Formula, Symmetry, System, Functional, Remark, Result
tetragonal In5Al4P9, I-4m2, "bands: hse06, direction: slowest, kelvin: 300, field: 100, length: 50", ensemble Monte Carlo (on r2SCAN's valleys corrected by HSE06), with couplings borrowed from higher states, "peak of the electron velocity-field curve along the slowest crystal direction 0.98 10⁷ cm/s; electric field at which the electron drift velocity reaches 90% of its peak, along the slowest direction 74 kV/cm; roll-off of electron v_d from v_peak at twice the peak-velocity field, slowest transport direction 15 %; electron drift velocity at 100 kV/cm along the slowest direction 0.96 10⁷ cm/s; ensemble-averaged electron energy with 100 kV/cm applied along the slowest crystal direction 0.12 eV; average transient electron velocity across the initial 50 nm at an electric field of 100 kV/cm (slowest direction) 0.96 10⁷ cm/s"
CuPt-ordered In0.5Ga0.5P, -, "bands: hse06, direction: slowest, kelvin: 300, field: 20, length: 50", ensemble Monte Carlo (on r2SCAN's valleys corrected by HSE06), -, "peak of the electron velocity-field curve along the slowest crystal direction 1.54 10⁷ cm/s; electric field at which the electron drift velocity reaches 90% of its peak, along the slowest direction 12 kV/cm; roll-off of electron v_d from v_peak at twice the peak-velocity field, slowest transport direction 20 %; electron drift velocity at 20 kV/cm along the slowest direction 1.53 10⁷ cm/s; ensemble-averaged electron energy with 20 kV/cm applied along the slowest crystal direction 0.143 eV; average transient electron velocity across the initial 50 nm at an electric field of 20 kV/cm (slowest direction) 1.35 10⁷ cm/s"